Crystal  Symmetry  Case  Method  Remark  Electron effective mass m* [m_e]  experiment
Au1 La2 Li1 O2 S2  P-4m2  -  PBEsol  doubtful  0.33  -
Cd2 Mg1 Te6 Zn3  Cm  biaxial ε_∥ = -2.25%, (010) plane  PBEsol  -  0.10  -
C17H10N5O8S4  P-1  -  optB86b-vdW  doubtful  6.79  -
Cs2NiF6 (cesium hexafluoronickelate(IV))  Fm-3m  -  LDA  -  3.41  -
As2 O6 Ra1  P-31m  +2.4% strain along the [1-100] axis, no transverse cell relaxation  PBEsol  -  0.40  -
brookite (titanium dioxide)  -  +1.5% strain along the [100] axis, no transverse cell relaxation  r2SCAN  -  1.38  unstrained TiO2 (anatase, I41/amd): electron mass = 1 m_e (smallest effective mass, slightly oxygen-deficient)
ordered In0.25Sc0.125Al0.625N  Cm  -  LDA  -  0.29  -
CSe2 (carbon diselenide)  Cmce  under 4 GPa  r2SCAN+D3(BJ)  -  0.65  -
C22H8S6  P-1  at 1 GPa  r2SCAN+D3(BJ)  doubtful: two programs disagree under rVV10  7.94  -
Li5 O5 P1  C2/m  -  r2SCAN  -  0.81  -
InBr3  -  sheet  PBEsol  -  0.58  -
C10H4Cl2N2S  P-1  at 1.5 GPa  mTASK  doubtful  2.42  -
C4H5N2O3P  P21/c  at 2 GPa  LDA  -  2.19  -
Ta4Ir5P5  I-4  -  PBEsol  doubtful  0.38  -
Cs3Rb2CuBiSb  R3m  at 2 GPa  PBEsol  -  0.19  -
Al7 N2 P5  I-4m2  cell parameters taken from Ga7N2P5  r2SCAN  -  0.28  -